formula  symmetry  case  theory  remark  result
adsorbate-free (100) surface of Si$_{0.5}$Ge$_{0.5}$ with p(2×2)-ordered tilted dimers  -  surface Ge atom (bonded to 3 Si, and to Zn of the adsorbate; 0.4 Å below the adsorbate-free surface's top heavy atom) beside reacted ZnEt2 (split into C2H5Zn (on Ge) and C2H5 (on Si)), surface coverage 0.82 nm⁻²  r2SCAN ΔSCF on r2SCAN+rVV10 geometries  its lab check passed, but had no case like this; one random arrangement of the alloy; a 3p hole stands in for the 3d one; other products may be lower  binding energy E$_{b}$ of the germanium 3d5/2 level with respect to the vacuum level of the surface without adsorbates (calibrated to one measured line) 33.81 eV; Ge 3d5/2 chemical shift referenced to the substrate's own Ge 3d5/2 line -0.11 eV; initial-state term of ΔE$_{B}$(Ge 3d5/2) relative to the substrate line -0.19 eV; Ge 3d5/2 XPS shift due to final-state effects, measured from the substrate's own peak 0.08 eV
alpha-cristobalite SiO$_{2}$ (101) surface carrying 4.9 × 10¹⁴ single silanols/cm²  -  band of the Hf-O stretch of OH bonded to Hf (the highest in wavenumber of 3 such; one mode per cell) at the reacting site after the step O-HfCl(OH)2* + H2O → O-Hf(OH)3* + HCl (earlier: HfCl4 binds at O-H and loses Cl as HCl, then H2O replaces the grafted group's Cl with OH, releasing HCl (twice)), cell area 1.6 nm²  PBEsol  the product may have lower forms  average length of the stretching bonds 1.918 Å
zinc-blende GaAs  -  N$_\text{As}$-Sn$_\text{Ga}$, minimum-energy configuration at every charge state  HSE06  the pair may not be bound  minimum principal component of the elastic dipole tensor, charge state +1, Fermi level at the valence band maximum (positive for expansion) -8.4 eV; intermediate principal component of the defect elastic dipole in charge state +1, Fermi energy at the valence-band maximum, positive for a defect that expands the host -8.4 eV; elastic dipole tensor, max. principal value (q = +1, E$_{F}$ at VBM, > 0 for expansion) -7.5 eV
Al(C$_{2}$H$_{5}$)$_{3}$F* → Al(C$_{2}$H$_{5}$)$_{3}$* + F* on Al/Ru-terminated RuAl(110)  -  -  r2SCAN+rVV10//rev-vdW-DF2  the same calculation in rev-vdW-DF2 missed its lab check; a bond is so stretched that an adsorbate may be little more than its pieces; the slab's lower magnetic state isn't used; the top lies below the separated reactants or products  activation energy (E$_{a}$) relative to the adsorbed reactant state 0.31 eV
Al3Ir  P63/mmc  free-standing 1.35 nm diameter [2-1-10] nanowire, 40 atoms per repeat, as Al30Ir10, 300 K, current along the wire  RPBE on rescaled r2SCAN geometries  not checked against measurements  G$_{ball}$ (ΔE$_{F}$ = -0.2 eV) 9.06 G₀; G$_{ball}$ (ΔE$_{F}$ = -0.1 eV) 9.45 G₀; G$_{ball}$ (ΔE$_{F}$ = +0.1 eV) 7.52 G₀; G$_{ball}$ (ΔE$_{F}$ = +0.2 eV) 8.37 G₀
baddeleyite-type HfO$_{2}$  -  Si$_\text{Hf}$-W$_\text{Hf}$, net magnetization 2 μB (q = 0), 1 μB (q = -1), metastable geometry for q = -1  HSE06  the host also self-traps holes; such values missed their lab check  emission FWHM at 0 K for hole capture in charge state -1 0.48 eV
freestanding (001)-oriented Hf$_{0.5}$Zr$_{0.5}$O$_{2}$ thin film 8 cation layers thick, cut from the ferroelectric orthorhombic Pca2_1 phase  -  polarization along the c axis, alternating Hf/Zr layers, per 26 Å² surface cell: 2 adsorbed H$_{2}$O per side, 1 H⁺ moved from the positive to the negative side  LDA on r2SCAN+rVV10 geometries  not checked against measurements; rough, as the bare film leaves this phase  change in total energy per cell when the adsorbate-free film takes up H$_{2}$O (negative if stabilizing) -7.710 eV
antiparallel bilayer of GaSe-type AlSe sliding from AbbA BaaB to AbbA CbbC stacking  -  site letters run upward through the stack, cations lowercase and anions uppercase  rev-vdW-DF2  not checked against measurements  lattice parameter fixed to that of the isolated monolayer 3.755 Å